Computed values

AcAt3(0001) surface in P63/m, No. 176, slab thickness = 9.8 Å; sX-LDA; ionization energy: 6.46 eV